Calculated properties

Compound & Case & Theory & Remark & Result \\
\hline
Mo(C2H5)F(ads) → MoF(ads) + C2H5(ads) on Mo(110) & - & harmonic transition-state theory on rev-vdW-DF2 & this method missed its lab check on barriers & decadic logarithm of the forward rate coefficient in s⁻¹ at 200 °C 6.8; decadic logarithm of the forward rate coefficient in s⁻¹ at 300 °C 7.9; decadic logarithm of the forward rate coefficient in s⁻¹ at 400 °C 8.7; log10(k_rev/s⁻¹) at 300 °C, per site at unit coverages 7.7 \\
reaction W(CH3)6* + H* → W(CH3)5* + CH4* on Si-terminated tetragonal WSi2(112) & - & harmonic transition-state theory on rev-vdW-DF2 & this method missed its lab check on barriers & log₁₀(k1/s⁻¹), forward step, per site with θ = 1 for each adsorbed reactant, T = 200 °C 2.2; log₁₀(k1/s⁻¹), forward step, per site with θ = 1 for each adsorbed reactant, T = 300 °C 3.9; log₁₀(k1/s⁻¹), forward step, per site with θ = 1 for each adsorbed reactant, T = 400 °C 5.1; log10(k_rev/s⁻¹) at 300 °C, per site at unit coverages -6.8 \\
reaction MoCl5* + Si* → MoCl4* + SiCl* on Si-terminated tetragonal MoSi2(112) precovered with 16.9 Si per nm² & supercell area of 1.24 nm² & harmonic transition-state theory on rev-vdW-DF2 & this method missed its lab check on clean surfaces' barriers; the surface itself rearranges; the layer rearranges into a lower form than its reference; the layer has a lower arrangement that the search missed; may be too fast, as any rise to the separated fragments isn't counted & log₁₀(k1/s⁻¹), forward step, per site with θ = 1 for each adsorbed reactant, T = 200 °C 4.4; log₁₀(k1/s⁻¹), forward step, per site with θ = 1 for each adsorbed reactant, T = 300 °C 5.8; log₁₀(k1/s⁻¹), forward step, per site with θ = 1 for each adsorbed reactant, T = 400 °C 6.8 \\
reaction AlH(acac)* → Al(acac)* + H* on Al-terminated θ-CuAl2(001) & acac: acetylacetonate & harmonic transition-state theory on r2SCAN+rVV10//rev-vdW-DF2 & the same calculation in rev-vdW-DF2 missed its lab check on barriers; the surface itself rearranges & decadic logarithm of the forward rate coefficient in s⁻¹ at 200 °C 2.8; decadic logarithm of the forward rate coefficient in s⁻¹ at 300 °C 4.7; decadic logarithm of the forward rate coefficient in s⁻¹ at 400 °C 6.0; log10(k_rev/s⁻¹) at 300 °C, per site at unit coverages 11.1 \\
the reaction CH3C(O)O* + O* → CH2C(O)O* + OH* on Rh(111) & - & harmonic transition-state theory on optB88-vdW//rev-vdW-DF2 & the same calculation in rev-vdW-DF2 missed its lab check on barriers & log₁₀(k1/s⁻¹), forward step, per site with θ = 1 for each adsorbed reactant, T = 200 °C -6.1; log₁₀(k1/s⁻¹), forward step, per site with θ = 1 for each adsorbed reactant, T = 300 °C -3.0; log₁₀(k1/s⁻¹), forward step, per site with θ = 1 for each adsorbed reactant, T = 400 °C -0.7; log10(k_rev/s⁻¹) at 300 °C, per site at unit coverages 3.9 \\
NH3(ad) → NH2(ad) + H(ad) on Cp/Ru(0001) (Cp precoverage 1.9 × 10¹⁴ cm⁻²) & supercell area of 1.59 nm² & harmonic transition-state theory on r2SCAN+rVV10//rev-vdW-DF2 & the same calculation in rev-vdW-DF2 missed its lab check on clean surfaces' barriers & decadic logarithm of the forward rate coefficient in s⁻¹ at 200 °C 3.3; decadic logarithm of the forward rate coefficient in s⁻¹ at 300 °C 5.0; decadic logarithm of the forward rate coefficient in s⁻¹ at 400 °C 6.2; log10(k_rev/s⁻¹) at 300 °C, per site at unit coverages 0.2 \\
the reaction CHCCH* → CHC* + CH* on Ir(111) & - & harmonic transition-state theory on r2SCAN+rVV10//rev-vdW-DF2 & the same calculation in rev-vdW-DF2 missed its lab check on barriers & decadic logarithm of the forward rate coefficient in s⁻¹ at 200 °C 0.0; decadic logarithm of the forward rate coefficient in s⁻¹ at 300 °C 2.3; decadic logarithm of the forward rate coefficient in s⁻¹ at 400 °C 3.9; log10(k_rev/s⁻¹) at 300 °C, per site at unit coverages -0.3 \\
formation of Mo(NH2)* and (CH3)3CNH2* from Mo((CH3)3CNH2)(NH2)* on the Mo/N-terminated (001) facet of β-phase Mo2N & - & harmonic transition-state theory on rev-vdW-DF2 & this method missed its lab check on barriers; an earlier saddle may be higher & decadic logarithm of the forward rate coefficient in s⁻¹ at 200 °C 4.1; decadic logarithm of the forward rate coefficient in s⁻¹ at 300 °C 5.6; decadic logarithm of the forward rate coefficient in s⁻¹ at 400 °C 6.8; log10(k_rev/s⁻¹) at 300 °C, per site at unit coverages 6.0 \\
the reaction OH* → H* + O* on Si-terminated PtSi(011) (axes b < a < c) & - & harmonic transition-state theory on r2SCAN+rVV10//rev-vdW-DF2 & the same calculation in rev-vdW-DF2 missed its lab check on barriers & decadic logarithm of the forward rate coefficient in s⁻¹ at 200 °C -4.3; decadic logarithm of the forward rate coefficient in s⁻¹ at 300 °C -1.4; decadic logarithm of the forward rate coefficient in s⁻¹ at 400 °C 0.6 \\
reaction H2O* + F* → HF* + OH* on the W(110) surface & - & harmonic transition-state theory on optB88-vdW//rev-vdW-DF2 & the same calculation in rev-vdW-DF2 missed its lab check on barriers; a lower minimum lies just before the saddle & log₁₀(k1/s⁻¹), forward step, per site with θ = 1 for each adsorbed reactant, T = 200 °C 7.9; log₁₀(k1/s⁻¹), forward step, per site with θ = 1 for each adsorbed reactant, T = 300 °C 8.7; log₁₀(k1/s⁻¹), forward step, per site with θ = 1 for each adsorbed reactant, T = 400 °C 9.3 \\
the reaction Ni(CH3N(CH2)CH2CH2N(CH3)CH3)* → Ni* + CH3N(CH2)CH2CH2N(CH3)CH3* on Ni/Si-terminated NiSi(111) & - & harmonic transition-state theory on RPBE//rev-vdW-DF2 & the surface itself rearranges & decadic logarithm of the forward rate coefficient in s⁻¹ at 200 °C 2.3; decadic logarithm of the forward rate coefficient in s⁻¹ at 300 °C 4.1; decadic logarithm of the forward rate coefficient in s⁻¹ at 400 °C 5.4 \\
loss of one O atom from adsorbed CC(O)O to the Cu(111) surface, leaving CCO* and O* & - & harmonic transition-state theory on r2SCAN+rVV10//rev-vdW-DF2 & the same calculation in rev-vdW-DF2 missed its lab check on barriers & decadic logarithm of the forward rate coefficient in s⁻¹ at 200 °C 10.6; decadic logarithm of the forward rate coefficient in s⁻¹ at 300 °C 11.0; decadic logarithm of the forward rate coefficient in s⁻¹ at 400 °C 11.3; log10(k_rev/s⁻¹) at 300 °C, per site at unit coverages 1.3 \\
the reaction CoHCl* → CoCl* + H* on Al/Co-terminated CoAl(110) & - & harmonic transition-state theory on optB88-vdW//rev-vdW-DF2 & the same calculation in rev-vdW-DF2 missed its lab check on barriers; the program warned about an electronic state & decadic logarithm of the forward rate coefficient in s⁻¹ at 200 °C 12.8; decadic logarithm of the forward rate coefficient in s⁻¹ at 300 °C 12.9; decadic logarithm of the forward rate coefficient in s⁻¹ at 400 °C 12.9; log10(k_rev/s⁻¹) at 300 °C, per site at unit coverages 10.1 \\
*Ni(CO) → *Ni + *CO on Ni(111) & - & harmonic transition-state theory on optB88-vdW//rev-vdW-DF2 & the same calculation in rev-vdW-DF2 missed its lab check on barriers; the saddle has no imaginary mode on a rigid slab & decadic logarithm of the forward rate coefficient in s⁻¹ at 200 °C 12.0; decadic logarithm of the forward rate coefficient in s⁻¹ at 300 °C 12.1; decadic logarithm of the forward rate coefficient in s⁻¹ at 400 °C 12.2; log10(k_rev/s⁻¹) at 300 °C, per site at unit coverages 11.3 \\
Ti(CH3)Cl2(ads) → TiCl2(ads) + CH3(ads) on C49-TiSi2(021) (Si termination, a < c < b) & - & harmonic transition-state theory on RPBE//rev-vdW-DF2 & the surface itself rearranges & decadic logarithm of the forward rate coefficient in s⁻¹ at 200 °C 13.0; decadic logarithm of the forward rate coefficient in s⁻¹ at 300 °C 13.1; decadic logarithm of the forward rate coefficient in s⁻¹ at 400 °C 13.1 \\
*Al(N(CH3)2)3 + *Ti(CH3)Cl3 → *Al(N(CH3)2)3Cl + *Ti(CH3)Cl2 step over the Al-terminated γ-TiAl (110) facet & - & harmonic transition-state theory on RPBE//rev-vdW-DF2 & - & log₁₀(k1/s⁻¹), forward step, per site with θ = 1 for each adsorbed reactant, T = 200 °C 0.3; log₁₀(k1/s⁻¹), forward step, per site with θ = 1 for each adsorbed reactant, T = 300 °C 2.5; log₁₀(k1/s⁻¹), forward step, per site with θ = 1 for each adsorbed reactant, T = 400 °C 4.2 \\
reaction SiH3SiH* → SiH3* + SiH* on Si-terminated IrSi(011) (axes b < a < c) & - & harmonic transition-state theory on r2SCAN+rVV10//rev-vdW-DF2 & the same calculation in rev-vdW-DF2 missed its lab check on barriers & decadic logarithm of the forward rate coefficient in s⁻¹ at 200 °C 6.8; decadic logarithm of the forward rate coefficient in s⁻¹ at 300 °C 7.8; decadic logarithm of the forward rate coefficient in s⁻¹ at 400 °C 8.5; log10(k_rev/s⁻¹) at 300 °C, per site at unit coverages -0.9 \\
ScI3(ads) → ScI2(ads) + I(ads) on Al3Sc(111) with mixed Al/Sc termination & - & harmonic transition-state theory on RPBE//rev-vdW-DF2 & - & decadic logarithm of the forward rate coefficient in s⁻¹ at 200 °C 5.3; decadic logarithm of the forward rate coefficient in s⁻¹ at 300 °C 6.6; decadic logarithm of the forward rate coefficient in s⁻¹ at 400 °C 7.4; log10(k_rev/s⁻¹) at 300 °C, per site at unit coverages 11.6; log10 of the reactive sticking probability at 300 °C 0.0 \\
AlCl_ads + H_ads → Al_ads + HCl_ads on aluminum-terminated Al3Ti(110) & - & harmonic transition-state theory on rev-vdW-DF2 & this method missed its lab check on barriers & log₁₀(k1/s⁻¹), forward step, per site with θ = 1 for each adsorbed reactant, T = 200 °C -6.5; log₁₀(k1/s⁻¹), forward step, per site with θ = 1 for each adsorbed reactant, T = 300 °C -3.0; log₁₀(k1/s⁻¹), forward step, per site with θ = 1 for each adsorbed reactant, T = 400 °C -0.5; log10(k_rev/s⁻¹) at 300 °C, per site at unit coverages 9.7 \\